When a free-standing (210) slab of antipolar orthorhombic (Pbca) HfO2 with 3 cation layers (indices based on a 10.0 × 5.2 × 5.0 Å unit cell, bare surfaces) is calculated with PBEsol on r2SCAN+rVV10 geometries (remark: not checked against measurements; it may have no barrier to the lower form; only metastable), the surface energy (mean of both faces) is 1.89 J/m², the energy relative to the bulk monoclinic (P21/c) phase is 1475.7 meV per cation and the magnitude of the difference between its faces' vacuum levels is 0.05 eV.
When a vacuum-separated ZrO2 (001) slab containing 3 cation planes and constructed from the non-centrosymmetric orthorhombic structure (space group Pca2_1) (polar direction c, 27 Å² surface cell with 1 F⁻ attached to the positive face and 1 O exchanged for F on the negative face) is calculated with LDA on r2SCAN+rVV10 geometries (remark: not checked against measurements), the surface energy (mean of both faces, relative to the crystal and free HF and H2O at 0 K) is 1.09 J/m², the energy relative to the bulk monoclinic (P21/c) phase and free HF and H2O at 0 K is 648.1 meV per cation, the energy of the crystal that it was cut from relative to the bulk monoclinic (P21/c) phase is 40.1 meV per cation and the vacuum level at the polarization's positive face minus that at its negative face is -1.28 eV.